With DFT (r2SCAN), we obtain for trigonal ReW₂La₂SrN₉ (#158) a net moment of 0.0 μB per atom. Calculations on Pt6Sn5 (C2/c) with DFT (r2SCAN) yield a shear modulus of 47 GPa and a Young's modulus of 127 GPa. Calculations on tetragonal AlTi₃ (#139) with DFT (r2SCAN) yield a density of 4.22 g/cm³, an energy above competing phases of 26 meV/atom and a states at Fermi level of 0.73 per eV per atom. Experimentally, AlTi3 (P63/mmc) has a density of 4.2 g/cm³. With DFT (r2SCAN), we obtain for monoclinic Ni₂Mg₇CaO₁₀ (#12) an electron mass in the lightest direction of 1.97 mₑ, an electron mass in the heaviest direction of 27.5 mₑ, an electrons' distance to the next band at their edge of 0.02 eV, an electrons' least distance to the next band, among the states near their edge of 0.00 eV, a distance from the electrons' edge to the other spin's of 0.00 eV and a hole mass in the lightest direction of 11.27 mₑ. Calculations on Na2LiBiO4 (P42/mnm) with r2SCAN+rVV10 yield a density of 5.84 g/cm³, an energy above competing phases of 38 meV/atom and a cohesive energy of 3.81 eV/atom. Calculations on monoclinic Ni₂TaSe₃ (#11) with r2SCAN+rVV10 yield an exfoliation energy of 22.8 meV/Å² and an exfoliation energy without the dispersion term of 4.9 meV/Å². With r2SCAN+rVV10, we obtain for tetragonal InBAs₂ (#122) a shear modulus of 57 GPa and a Young's modulus of 142 GPa. Calculations on the orthorhombic Ga₁₃Co₃Rb₂(001) surface (#51) (treated as non-magnetic) with DFT (r2SCAN) yield a work function of 1.4 eV. Calculations on Be on Al's site in CsRbGaAlSe4 (C2) with the study of a defect (r2SCAN, against HSE06's band edges) yield a dopant's formation energy in mid-gap of -0.10 eV. Calculations on the (12-38) surface of V4Mo3Tc (R-3m) with DFT (r2SCAN) yield a work function of 4.0 eV. Calculations on triclinic Ni₄CuPbCa₉LiSi₈O₃₂ (#1) with DFT (r2SCAN) yield an energy of formation of -2.7 eV per atom. Calculations on the (151) surface of Ba2Sn2Bi (Cmmm) with r2SCAN+rVV10 yield a work function of 2.9 eV. With DFT (r2SCAN), we obtain for the tetragonal Sn₄RuSr(110) surface (#140) a surface energy of 0.8 J/m². With DFT (r2SCAN), we obtain for Zr2W3Re (P4332) a net moment of 0.0 μB per atom. Calculations on monoclinic Ho₂Te₃ (#12) with r2SCAN+D4 yield a shear modulus of 16 GPa and a Young's modulus of 40 GPa. Calculations on the monoclinic Ge₂Si₅H₂(001) surface (#8) with r2SCAN+D4 yield a surface energy of 0.0 J/m².